DFT (PBEsol) gives monoclinic SrCaMgTeO6 (Cm) (remark: doubtful: the cell and its end members may not have kept one structure) an E_mix (ref. Sr2MgTeO6 and Ca2MgTeO6, both C2/m) of 7.956 meV per atom.